Calculated properties

a-InGaZnO4 cooled at a rate of 3 × 10¹² K/s, Zn atom (neighbours O at 1.92, 1.96, 1.99 and 2.20 Å; H at 1.68 Å; nearest metal Ga at 2.99 Å; 1.68 Å from the defect) at interstitial H (charge 0; as H on metal; nearest metals Zn at 1.7 Å, Ga at 2.1 Å, Ga at 2.6 Å, In at 2.9 Å and In at 3.3 Å) | r2SCAN (remark: a learned potential made the glass; the structure isn't a minimum in HSE06; this form is never the stable one in HSE06) | net s spin on the atom (in its PAW sphere) -0.014 electrons | net p spin on the atom (in its PAW sphere) -0.004 electrons | net d spin on the atom (in its PAW sphere) 0.108 electrons
alpha-quartz silicon dioxide, defect pair of substitutional Ga on the Si site and substitutional S on the O site, charge -1, atom: S with 1 Si at 2.04 Å and 1 Ga at 2.20 Å, part of the defect | r2SCAN | Bader charge of S (ground state) -1.23 e
amorphous HfO2 with 6.7 OH per 100 Å² of surface, reaction C4H12NSi* + H2 → C4H13NSi + H* at a full inhibitor layer of bis(dimethylamino)dimethylsilane (bound by SiMe2(NMe2)2 + H* → SiC4H12N* + C2H7N; 1.7 per nm²), simulation cell cross-section 1.19 nm² | rev-vdW-DF2//r2SCAN+rVV10 (remark: r2SCAN+rVV10 missed its lab check on layers' densities and losses; one patch of a glass that a learned potential made) | reaction energy (from the separated reactants to the separated products) 1.90 eV